## [Ag(C$_2$HO$_4$)(H$_2$O)$_2$] dissolved in water, distorted T-shaped, singlet, ligand bound by 1 carboxyl O, protonated at carboxyl O; ligand, in any protonation state: oxalate
B3LYP-D4/C-PCM with no outer waters results
length of the bond between Ag and the carboxyl O of the ligand: 2.213 angstrom
length of the shortest Ag–OH₂ bond: 2.249 angstrom
Ag–H2O bond length (max): 2.553 angstrom